Calculated properties

## a-SiO2 with a free-OH surface coverage of 1.4 groups/nm², etch step (*O)3SiF + HF(g) + HF(g) → (*O)2SiF2 + *OH + HF(g) (HF breaking the Si-O back bond, with a second HF as the proton's relay), at the Si that starts bonded to F at 1.58, O at 1.63, O at 1.63 and O at 1.65 Å, whose 1.65 Å bond breaks, 1.45 nm² cell
rev-vdW-DF2//r2SCAN+rVV10 results
remark: r2SCAN+rVV10 missed its lab check on barriers; a lower adsorbed state, with the proton already passed, may exist; a lower path may exist; one patch of a glass that a learned potential made; one site of one small amorphous model; other bonds change too; the surface is metastable, as it has a lower form
E(TS) − E(adsorbed reactants): 1.00 eV
overall Ea (max. rise from any state to a later one, incl. desorption): 1.00 eV

## gas-phase dissociative ionization e⁻ + SiMe2(nPr) → SiMe(nPr)⁺ + CH3 + 2 e⁻
r2SCAN-D4//ωB97X-D3(BJ) results
remark: not checked against measurements
thermochemical reaction threshold ΔE(0 K): 9.95 eV

## cyclo[CH2CH2CH2CHCH]* on Ni/Si-terminated NiSi(111)
optB88-vdW//rev-vdW-DF2 results
remark: the same calculation in rev-vdW-DF2 missed its lab check on binding energies
Gibbs adsorption energy within the harmonic approximation at 200 °C and 10 Pa: -0.35 eV
Gibbs adsorption energy within the harmonic approximation at 300 °C and 10 Pa: -0.06 eV
Gibbs adsorption energy within the harmonic approximation at 400 °C and 10 Pa: 0.22 eV

## InGaZnO4 quenched into the amorphous state at 270 K ps⁻¹, O atom (bonded to 1 In and 2 Ga at 1.84 to 2.18 Å), defect-free, quenched sample 4
HSE06 on r2SCAN geometries results
remark: such values missed their lab check; a learned potential made the glass
C_Q(¹⁷O): 6.21 MHz

## Ru3 cluster on Ir(111), unreacted with the surface
PBEsol results
remark: the same calculation in r2SCAN+rVV10 missed its lab check; its magnetic state differs between methods
energy of the heaped or upright form less the flat-lying form: 2.11 eV

## splitting of chemisorbed CNH2 into adsorbed CNH and a hydrogen adatom on Si-terminated Mo3Si(110)
harmonic transition-state theory on r2SCAN+rVV10//rev-vdW-DF2 results
remark: the same calculation in rev-vdW-DF2 missed its lab check on barriers
log10 kf(200 °C) in s⁻¹: 2.8
log10 kf(300 °C) in s⁻¹: 4.7
log10 kf(400 °C) in s⁻¹: 6.0
base-10 logarithm of the per-site reverse rate constant in s⁻¹ at 300 °C and unit coverages: 5.9

## PH2(ads) → PH(ads) + H(ads) on Ni-terminated δ-Ni2Si(100) (axes b < a < c)
harmonic transition-state theory on r2SCAN+rVV10//rev-vdW-DF2 results
remark: the same calculation in rev-vdW-DF2 missed its lab check on barriers
log10 kf(200 °C) in s⁻¹: 9.9
log10 kf(300 °C) in s⁻¹: 10.5
log10 kf(400 °C) in s⁻¹: 10.9
base-10 logarithm of the per-site reverse rate constant in s⁻¹ at 300 °C and unit coverages: 11.1

## antipolar orthorhombic Pbca Hf0.5Zr0.5O2 with a beryllium cation fraction of 6.25% and a compensating oxygen-vacancy concentration of 3.12% of O sites, stress-free, one quasi-random Hf15Zr15Be2O62 cell
r2SCAN+rVV10 results
mean Bader net atomic charge on beryllium: 1.76 e
mean Bader net atomic charge on hafnium: 2.73 e
mean Bader net atomic charge on zirconium: 2.68 e
mean Bader net atomic charge on oxygen: -1.36 e

## face-centered cubic Au, Fe at a substitutional site (Fe_Au)
PBEsol results
m_loc (solute): 3.1 μB
total magnetization change on defect formation: 3.1 μB

## layered hexagonal phase of GaN with a lanthanum cation fraction of 33.3%, constrained to stay flat, clamped to the wurtzite phase's (0001) plane at 0% biaxial strain, one quasi-random Ga32La16N48 cell
PBEsol results
remark: not checked against measurements
unit-cell edge length a: 3.431 angstrom
c: 5.974 angstrom

## amorphous Si3N4 with 4.3 NH2 and 4.3 NH per 100 Å² of surface, SiHCl3 adsorbed, 1.16 nm² cell
rev-vdW-DF2//r2SCAN+rVV10 results
remark: not checked against measurements; includes a surface proton's move; one patch of a glass that a learned potential made; the slab has a lower form
energy change on adsorption of the intact molecule (negative if bound): -0.86 eV

## the aqueous equilibrium C5H9NO4 ⇌ C5H8NO4⁻ + H⁺, ligand, in any protonation state: L-glutamate
PBE0-D3(BJ)/SMD//B3LYP-D4 with 12 explicit outer waters results
remark: the method's mean absolute error on like measurements is 1.6 log units
pKa value at 25 °C: 2.3

## a-HfO2 (6.7 OH/nm²), MoCl5 adsorbed, 1.19 nm² cell
transition-state theory on ωB97M-V//r2SCAN+rVV10 results
remark: not checked against measurements; includes a rearrangement of the surface; one patch of a glass that a learned potential made
Arrhenius activation energy Ea,des for desorption of the intact molecule, T = 250 °C: 3.01 eV
log10 of the rate constant for non-dissociative desorption in s⁻¹ at 150 °C: -17.9
log10 of the rate constant for non-dissociative desorption in s⁻¹ at 250 °C: -11.0
log10 of the rate constant for non-dissociative desorption in s⁻¹ at 350 °C: -6.4
log10 of the rate constant for non-dissociative desorption in s⁻¹ at 450 °C: -3.0

## AlH(CH3)2Br adsorbed on Al-terminated γ-TiAl(110)
rev-vdW-DF2 results
remark: a bond is so stretched that an adsorbate may be little more than its pieces; some starts fell apart, so it may be short-lived
shortest Al(adsorbate)–Al(surface) bond length: 2.75 angstrom
shortest interfacial Al–Ti bond, adsorbate Al to surface Ti: 2.78 angstrom
shortest interfacial C–Al bond, adsorbate C to surface Al: 2.21 angstrom
shortest interfacial H–Ti bond, adsorbate H to surface Ti: 1.86 angstrom
intra-adsorbate Al–Br bond length: 2.38 angstrom
d_max(Al-C) within the adsorbate: 2.18 angstrom

## SiH2(SiH3)-SiH3 + H2O (aqueous Si–Si cleavage assisted by H2NCH2CH2NH2, Si cluster model), 3 further explicit waters, etchant at 1 mol/L, associative path
ωB97M-V/C-PCM//B3LYP-D4 results
remark: this method missed its lab check
G_rel of the reactant complex (RC) at 25 °C, with the infinitely separated reactants set to zero: 30.9 kJ/mol
Gibbs free energy of the first transition state (Si-O bond formation and H transfer) relative to the separated reactants at 25 °C: 68.5 kJ/mol
ΔG of the first intermediate (adduct) vs. separated reactants at 25 °C: 59.1 kJ/mol
free energy of the Si–Si cleavage transition state TS2 at 25 °C relative to the reactants at infinite separation: 74.6 kJ/mol
relative Gibbs energy ΔG of INT2 (bond cleaved, incoming group bound to the central atom, 25 °C, separated reactants as zero): 63.3 kJ/mol
G(Int3) − G(separated reactants) at 25 °C (Int3: bond cleaved, new group on the centre): 68.3 kJ/mol

## bimolecular gas-phase exchange Ga(CH3)3 + BCl3 → Ga(CH3)2Cl + BCl2CH3
transition-state theory with Eckart tunneling on CCSD(T)//ωB97X-D3(BJ) results
remark: not checked against measurements; its basis overbinds saddles with such heavy atoms, so the barrier is probably too low
log10 k at 100 °C (high-pressure limit, k in cm³ molecule⁻¹ s⁻¹): -18.4
log10 k at 200 °C (high-pressure limit, k in cm³ molecule⁻¹ s⁻¹): -17.5
log10 k at 300 °C (high-pressure limit, k in cm³ molecule⁻¹ s⁻¹): -17.0
log10 k at 400 °C (high-pressure limit, k in cm³ molecule⁻¹ s⁻¹): -16.5

## YAl3N4 [Cm], In dopant on an Al site (In_Al), an ordered alloy, on the 2a site with 4 N neighbours at a mean 1.96 Å, with the pure elements as reservoirs
rev-vdW-DF2 with HSE06 band edges results
remark: a lower state may be missing; not checked against measurements
defect formation energy E^f for a mid-gap Fermi level: 2.63 eV
favored charge state for the Fermi level at the gap center: 0.00 e

## bare W(110), reaction Hf(NEtMe)4 → Hf(NEtMe)3* + NEtMe* (Hf(NEtMe)4 = tetrakis(ethylmethylamido)hafnium), 1.13 nm² cell
r2SCAN+rVV10 results
remark: crowded by its periodic images
atoms-in-molecules (AIM) charge of the reacting W atom at the transition state: 0.00 e
atoms-in-molecules (AIM) charge of the reacting Hf atom at the transition state: 2.14 e
atoms-in-molecules (AIM) charge of the reacting N atom at the transition state: -1.23 e

## gaseous ReI⁺, sextet, cation of: rhenium monoiodide
ωB97X-D3(BJ) results
interatomic distance d(Re-I): 2.474 angstrom

## otherwise clean Si(001)-2×1, calculated in a cell of four dimers, reaction H* + H* → H2(g) (recombinative desorption) at the two atoms of one dimer (Si-H and Si-H), 1.18 nm² cell
r2SCAN+rVV10 results
remark: not checked against measurements
reaction energy ΔEr to the isolated products: 2.10 eV
energy of reaction to the adsorbed products (desorption not included): 2.04 eV
ΔE_des of the gaseous product: 0.06 eV

## process GeCl4(g) + e⁻ → GeCl3(g) + Cl⁺(g) + 2e⁻
ωB97M-V//ωB97X-D3(BJ) results
remark: not checked against measurements
thermochemical reaction threshold ΔE(0 K): 16.76 eV

## MgCl2(10-14), reaction Mg* + Cl* + Hhfac(g) → Mg(hfac)* + HCl(g) at a top Mg atom (originally bonded to 5 Cl), 1.56 nm² cell
rev-vdW-DF2//r2SCAN+rVV10 results
remark: not checked against measurements
reaction energy for uptake of the ligand: 0.08 eV

## gaseous CaF, name: calcium monofluoride
ωB97X-D3(BJ) results
interatomic distance d(Ca-F): 1.967 angstrom

## a-InGaZnO (In:Ga:Zn = 4:2:3), 11 O atoms (those within 4 Å of the defect) at interstitial H (charge -1; as H on metal; nearest metals Zn at 1.7 Å, In at 2.0 Å, Zn at 2.4 Å, Ga at 3.2 Å and In at 3.2 Å)
r²SCAN results
remark: not checked against measurements; a learned potential made the glass; usually not the lowest form at this charge; without the cell's charged background, about 0.2 eV higher per unit of positive charge
initial-state contribution to the mean oxygen 1s binding-energy shift from the same atoms in the absence of the defect: -0.22 eV

## process CoF3(g) + e⁻ → CoF2(g) + F⁺(g) + 2e⁻
ωB97M-V//ωB97X-D3(BJ) results
remark: not checked against measurements
thermochemical reaction threshold ΔE(0 K): 20.33 eV

## gas-phase dissociative ionization e⁻ + Ir(thd)(CO)2 → Ir(thd)(CO) + CO⁺ + 2 e⁻, thd: 2,2,6,6-tetramethyl-3,5-heptanedionato
r2SCAN-D4//ωB97X-D3(BJ) results
remark: not checked against measurements
thermochemical reaction threshold ΔE(0 K): 17.05 eV

## NH3 on an initially clean, non-crystalline Al2O3 surface, coverage 0.90 per nm², intact
rev-vdW-DF2//r2SCAN+rVV10 results
remark: not checked against measurements; one small patch, and a learned potential made the glass
Ead (negative values indicate attraction to the surface): -1.49 eV

## AlAs [F-43m], cleavage on the (110) plane, cut between atomic planes 2.01 Å apart, with Al and As outermost on both sides
r²SCAN results
remark: on a k-mesh that may miss the band edges
calculated band gap at a rigid opening of 1.05 Å: 1.50 eV
calculated band gap at a rigid opening of 1.4 Å: 1.34 eV
calculated band gap at a rigid opening of 1.9 Å: 1.20 eV
calculated band gap at a rigid opening of 2.6 Å: 1.05 eV
calculated band gap at a rigid opening of 3.6 Å: 1.01 eV

## aqueous cleavage of the Si-O bond of Si(OH)2-O in the ring Si(OH)2O(SiH2O)2 (a cluster model of strained SiO2) by water, 3 further explicit waters, in pure water, associative path
ωB97M-V/C-PCM//B3LYP-D4 results
remark: this method missed its lab check; in ωB97M-V/SMD it lies below a neighboring minimum, so is no barrier from that side
relative Gibbs energy of TS2 (2 H transfers, 25 °C, separated reactants = 0): 88.5 kJ/mol
TS3 free energy vs. free reactants (H transfer with Si-O bond rupture, 25 °C): 83.5 kJ/mol

## GaN (wurtzite), Mg content 16.7% and Si content 16.7% of cation sites, (0001) film at 0% biaxial strain, one quasi-random Ga32Mg8Si8N48 cell, single domain
r2SCAN+rVV10 results
remark: this method missed its lab check
piezoelectric strain coefficient d33,f of a clamped thin film, normal to the film plane: 2.55 pm/V

## pristine molybdenum (110) substrate, surface Mo atom (bonded to 2 H and 10 Mo; 0.1 Å above the adsorbate-free surface's top heavy atom) beside intact adsorbed H2, coverage 0.89 per nm²
r2SCAN+rVV10 results
remark: at best metastable, as a reacted form is lower
bonded Mo–H distance: 1.88 angstrom
smallest bonded Mo–Mo distance: 2.72 angstrom
d_max(Mo–Mo): 3.15 angstrom

## a-InGaZnO (In:Ga:Zn = 1:4:1), O vacancy (charge +1; the missing O was bonded to 3 Ga; nearest metals Ga at 1.7 Å, Ga at 2.1 Å, Ga at 2.4 Å, Ga at 3.4 Å and In at 3.6 Å)
r²SCAN results
remark: not checked against measurements; a learned potential made the glass; this form is never the stable one in HSE06
second-moment width √M2 of the full In, Ga and H ESR hyperfine envelope: 54.5 mT
standard deviation of the complete electron paramagnetic resonance line shape from hyperfine coupling to all indium, gallium and hydrogen nuclei but the single largest contributor: 35.5 mT
effective fraction of the ~170-atom cell over which the spin is delocalised (participation ratio): 0.047